Calculated properties

Compound & Space group & System & Functional & Result \\
\hline
Ti$_{2}$FeIr$_{2}$CuGa$_{2}$ & P$\bar{4}$m2 & - & r2SCAN & density of states within about 0.2 eV of the Fermi energy 0.372 states/eV per atom \\
CuZn$_{2}$AlS$_{4}$ (copper zinc aluminum sulfide) & I$\bar{4}$2m & - & PBEsol & CBM effective mass 0.19 m₀ \\
RbCaH$_{2}$F & P4/mmm & +1.6% [100] uniaxial strain & PBEsol & average volume per atom 18 Å^3/atom \\
NbAlN$_{2}$ (niobium aluminum nitride) & I4$_{1}$/amd & - & HSE06 & formation enthalpy -1.0 eV per atom \\